{"formula": "Mg₃Te₂Se", "sg": "Immm, No. 71", "xc": "r2SCAN+D3(BJ)", "energy of formation [eV per atom]": -1.14}
{"formula": "ZnMnSi", "sg": "P4/nmm, No. 129", "xc": "r2SCAN-L", "remark": "not the ground state; doubtful: it includes the strain energy of another functional's geometry", "energy of formation [eV per atom]": -0.14}
{"formula": "SrCa3SiGeO8", "sg": "C2", "xc": "vdW-DF-cx", "remark": "doubtful: it includes the strain energy of another functional's geometry", "energy of formation [eV per atom]": -2.95}
{"formula": "AlSiP", "sg": "P3m1, No. 156", "xc": "GGA-PBEsol", "energy of formation [eV per atom]": -0.34}